Computed values

crystal; case; functional; remark; (0/-1) charge transition level above the VBM of Si0.75Ge0.25 [eV]
Au on Si's site near the interface of SiO2 on Si0.75Ge0.25(001) strained to Si; at a depth of 3.6 Å in the Si0.75Ge0.25 from interface 1; HSE06; one site in one model; 0.22